First-principles data

Calculations on Ga3VO7 (#160) with r2SCAN yield a bulk modulus of 153 GPa.

With HSE06, we obtain for PH4Br (#129) a computed direct band gap of 5.42 eV.

With r2SCAN, we obtain for Na2Sb2(C2O4)F6 (#15) a formation energy of -2.10 eV atom⁻¹.

Calculations on CeScSi-type TbTiGe with r2SCAN yield a formation energy of -0.81 eV atom⁻¹.

Calculations on the SrAuGa (010) surface (#44) with r2SCAN yield a work function Φ of 2.33 eV.

With r2SCAN, we obtain for Cr4GeSe8 (#216) (remark: the magnetic order is undecided) a magnetic moment of 0.00 μ_B/atom.

Calculations on MgS (#216) with r2SCAN yield a calculated density of 2.06 g cm⁻³ and an E_hull (compound itself excluded from the hull) of 33 meV/atom. In the lab, MgS (Fm-3m) shows a density of 2.68 g/cm³ (pycnometry).

Calculations on Fe2CoAl2B2 (#65) with r2SCAN (remark: the magnetic order is undecided) yield a magnetic moment of 0.00 μ_B/atom.

With diffusion Monte Carlo on cohesion (with LDA's fixed nodes), we obtain for K2SrBe2F8 (#166) a diffusion Monte Carlo cohesive energy of 4.99 eV atom⁻¹.

Calculations on Cu2InBS4 (#82) with AFQMC on cohesion (with the RPA's size correction) yield an AFQMC atomization energy per atom of 4.06 eV atom⁻¹ and a correlation share of E_coh of 45 %.

Calculations on the (211) facet of cubic ye'elimite (Ca4Al6O12(SO4)) with r2SCAN (remark: may be polar) yield a specific surface energy of 1.52 J/m².

With derived from the RPA on the spins' coupling (on r2SCAN+U's orbitals), we obtain for CaVO2 (#166) a RPA stabilisation of the most favourable antiparallel state with respect to the ferromagnet of 114 meV per magnetic atom.